{"formula": "Al3Zr (zirconium trialuminide)", "sg": "I4/mmm", "case": "Ni replacing Al (Ni_Al), Al site, Wyckoff position 4d, Al3Zr-type (D0_23)", "xc": "r²SCAN", "remark": "not checked against measurements", "defect formation energy relative to the lowest-energy Ni site at the Al-rich limit where a native defect becomes spontaneous [eV]": 1.24, "defect formation energy relative to the lowest-energy Ni site at the Zr-rich limit where a native defect becomes spontaneous [eV]": 0.31, "relative formation energy of Ni (most stable site = 0) at chemical potentials midway between the two limits [eV]": 0.31}
{"formula": "NbSi2", "sg": "P6222", "case": "Ni on Si's site", "xc": "PBEsol", "remark": "not checked against measurements", "defect formation energy relative to the lowest-energy Ni site at the Nb-rich limit where a native defect becomes spontaneous [eV]": 0.00, "defect formation energy relative to the lowest-energy Ni site at the Si-rich limit where a native defect becomes spontaneous [eV]": 3.06, "relative formation energy of Ni (most stable site = 0) at chemical potentials midway between the two limits [eV]": 0.00}
{"formula": "TiSi", "sg": "Pnma", "case": "Ni on Si's site", "xc": "PBEsol", "remark": "not checked against measurements", "defect formation energy relative to the lowest-energy Ni site at the Ti-rich limit where a native defect becomes spontaneous [eV]": 0.00, "defect formation energy relative to the lowest-energy Ni site at the Si-rich limit where a native defect becomes spontaneous [eV]": 2.46, "relative formation energy of Ni (most stable site = 0) at chemical potentials midway between the two limits [eV]": 0.00}
{"formula": "CuAl", "sg": "C2/m", "case": "Ni replacing Al (Ni_Al), Al site, Wyckoff position 2d, β = 125°", "xc": "PBEsol", "remark": "not checked against measurements", "defect formation energy relative to the lowest-energy Ni site at the Cu-rich limit where a native defect becomes spontaneous [eV]": 0.64, "defect formation energy relative to the lowest-energy Ni site at the Al-rich limit where a native defect becomes spontaneous [eV]": 1.57, "relative formation energy of Ni (most stable site = 0) at chemical potentials midway between the two limits [eV]": 1.11}